{"formula": "Si(100)-(2×1), with one H on each dimer atom versus methylated amorphous SiO2 (a model of SiOCH), with 2.8 Si-CH3 and 1.4 OH per nm²", "case": "initial uptake of SiH2I2 after the inhibitor (dimethylamino)trimethylsilane (100 Pa; a layer with a one-molecule gap in each cell wherever it stays, which leaves SiOCH with none), precursor at 10 Pa", "xc": "transition-state theory on optB88-vdW//r2SCAN+rVV10 (no better than guessing on published processes)", "remark": "r2SCAN+rVV10 missed its lab check on sticking probabilities; first steps on ideal surfaces, not a film's selectivity; one patch of a glass that a learned potential made; the limits are for a further step that takes 1 s or no time; the slab may have a lower form; this approach missed its lab check on selectivity; uptake on H-terminated Si is rough", "lower limit of log10 of the uptake rate on H-terminated Si over that on SiOCH (250 °C)": -6.4, "lower limit of log10 of the uptake rate on H-terminated Si over that on SiOCH (400 °C)": -4.6, "lower limit of log10 of the uptake rate on H-terminated Si over that on SiOCH (550 °C)": -3.4, "upper limit of log10 of the uptake rate on H-terminated Si over that on SiOCH (250 °C)": -4.4, "upper limit of log10 of the uptake rate on H-terminated Si over that on SiOCH (400 °C)": -3.0, "upper limit of log10 of the uptake rate on H-terminated Si over that on SiOCH (550 °C)": -2.1}